DFT (r2SCAN) predicts that a neutral Zr-on-C antisite in Zr2CS MAX phase (P63/mmc) (32-atom cell, from the pure elements) has an energy of formation of 9.94 eV. PET-OMat-S (machine-learned potential) predicts that NiTaSi (F$\bar{4}$3m, no. 216) has a formation enthalpy of -0.33 eV/atom. In experiments on CrSi2 (P6422), a = 4.42, c = 6.35 Å (C40) and the density is 4980 kg/m³, or 4.98 g/cm³ (hexagonal). DFT (r2SCAN) predicts that C40 CrSi$_2$ has a cell parameter a of 4.366 Å, a length of lattice vector c of 6.316 Å, a crystal density of 5.167 g/cm^3, a mean nearest-neighbour distance of 2.453 Å and a shortest nearest-neighbor distance of 2.452 Å. rVV10 gives a nanosheet of SnPbS$_2$ (Amm2, no. 38) (1 monolayer) a cleavage energy E$_{cl}$ of 0.53 J/m^2.